First-principles data

We ran PBE0-D3(BJ)//ωB97X-D3(BJ) on gaseous Fe(CO)3(py)⁻ (doublet, anion of: tricarbonyl(pyridine)iron) and found that its electronic energy of the quartet relative to the doublet is 0.40 eV.
When gaseous Pd(OH)(hfac)⁺ (doublet, cation of: (hexafluoroacetylacetonato)(hydroxo)palladium) is calculated with PBE0-D3(BJ)//ωB97X-D3(BJ), the electronic energy of the quartet relative to the doublet is 0.79 eV.